Simulation summary

Compound  Space group  System  Functional  Remark  Result
GaInAu2SeTe3  P1  at 6 GPa  rev-vdW-DF2  -  volume 26 Å³/atom
Ga2Al2Te5S  Cm  -  DFT (LDA)  doubtful: this method may have relaxed the cell to another structure than the given one  energy of mixing from GaAlS3 and GaAlTe3 in the Cmc21 structure 36.30 meV/atom
AgRbBr2  R-3m  -  BEEF-vdW  -  formation energy -1.2 eV/atom
LaYO2  R-3m  at 1.5 GPa  DFT (r2SCAN)  -  change in volume -1.487 %
CdLiRbS2  P3m1  -  DFT (r2SCAN)  -  density 3.621 g/cm³; mean distance to the nearest neighbour 2.678 Å; lattice constant a 4.222 Å; lattice constant c 7.989 Å; mean distance from the Rb site to its 18 nearest neighbours 3.818 Å
SnGaYAg  Pmmm  -  DFT (r2SCAN)  -  formation energy -0.4 eV/atom
Zn2LaSrSb2  P-3m1  -  DFT (PBEsol)  without LO-TO splitting  highest zone-center phonon frequency 197 cm-1
RbSnInBr2Cl4  C2  -  HISS  -  volume 36 Å³/atom
RhCdTlCl6  P312  -  PET-OMAD-S (machine-learned potential)  -  shear modulus (Hill average) 7.39 GPa; Young's modulus (Hill average) 19.97 GPa; elastic constant C11 41.44 GPa; elastic constant C12 25.78 GPa; elastic constant C13 15.67 GPa; elastic constant C33 21.94 GPa
Mn3MgSTe3  Amm2  -  hybrid DFT (HSE06)  not the ground state  volume 30 Å³/atom
CuGa2AsTe2  I-4m2  -  hybrid DFT (HSE06)  -  computed band gap 0.9 eV
titanium diselenide  P6_3mc  +1.6% biaxial (0001) strain at constant perpendicular cell length  rVV10  -  lowest optical phonon at the zone centre (negative if imaginary) 18.82 cm⁻¹
Al6AgSr  P4/mmm  -  hybrid DFT (HSE06)  -  density of states within about 0.2 eV of the Fermi level 0.250 states/eV per atom
sodium gallate  R-3m  -  hybrid DFT (HSE06)  -  formation energy -1.6 eV/atom
InZn2AgS4  I-42m  -  AM05  -  computed smallest direct gap 1.071 eV
SnInAu  P4_2/mmc  -  r2SCAN+D3(BJ)  doubtful: it includes the strain energy of another functional's geometry  formation energy -0.2 eV/atom
Li2K2SeTe  P4mm  uniaxial strain ε = +1.2% along [110]  DFT (PBEsol)  -  volume 27 Å³/atom
PtTiSi  F-43m  -  M11  -  computed smallest direct gap 7.359 eV
CaSrNI  P6_3mc  -  hybrid DFT (HSE06)  -  computed band gap 3.1 eV
NbTiGe2  P2/m  -  DFT (r2SCAN)  -  electron-phonon coupling constant λ 0.633; electrons' mean free path at 300 K 4.253 nm
Cd2K2OSe2  C2/m  (010) plane strained biaxially by -3%  SevenNet-0 (machine-learned potential)  -  lowest optical phonon at the zone centre (negative if imaginary) 58.19 cm⁻¹
Pb3SnGe8  Cm  -  hybrid DFT (HSE06)  -  volume 28 Å³/atom
MoNb2Zr  P4/mmm  -  DFT (LDA)  -  density of states within about 0.2 eV of the Fermi level 1.140 states/eV per atom; mean Fermi velocity 4.513 10⁵ m/s
niobium  Fddd  at 6 GPa  GFN1-xTB (tight binding)  without LO-TO splitting  highest zone-center phonon frequency 190 cm-1